Calculated properties

| Compound | Space group | System | Method | Remark | Average volume per atom [Å^3/atom] |
|---|---|---|---|---|---|
| AcCuTeO6 | P312 | - | DFT-PBEsol | - | 13.8 |
| CoPdCu2N | P4/mmm, tetragonal | under biaxial strain of -3% in the (001) plane | AM05 | - | 10.5 |
| InGaZnO4 | R3m, rhombohedral | under biaxial strain of +2% in the (0001) plane | r²SCAN+D4 | - | 11.9 |
| Ti3Sn | Pm-3n, cubic | - | DFT (r2SCAN) | - | 17.9 |
| Zn4SeTe3 | R3m | - | HISS | - | 27.0 |
| KNaAg2C4N4 | P2/m, monoclinic | at 6 gigapascals | AM05 | - | 15.0 |
| Ge2SiC | Pmm2, orthorhombic | under biaxial strain of +3% in the (001) plane | DFT (r2SCAN) | doubtful: the k-mesh, or the interpolation on it, may be too coarse | 16.5 |
| CsRb3H4Se4 | P1, triclinic | under uniaxial strain of -1% in the [100] direction | DFT-PBEsol | - | 29.1 |
| HfCoNiSi2 | I-4m2 | - | DFT-PBEsol | - | 13.1 |
| Au2CuAg2Sn | R3m, rhombohedral | - | DFT (r2SCAN) | - | 20.5 |
| NaMgAsO4 | I-4, tetragonal | - | DFT (LDA) | - | 14.6 |
| Ag2HgSiSTe3 | Cm, monoclinic | - | r²SCAN+D3(BJ) | - | 28.5 |
| ZnHfO3 | R3c | - | B1WC | - | 11.3 |
| Zn2TiGeO6 | R3, rhombohedral | - | r²SCAN+rVV10 | - | 9.8 |
| TaNiGe2 | P4/mmm, tetragonal | - | HISS | - | 14.3 |
| ordered Si0.75Ge0.25S | Cm, monoclinic | - | rVV10 | - | 23.0 |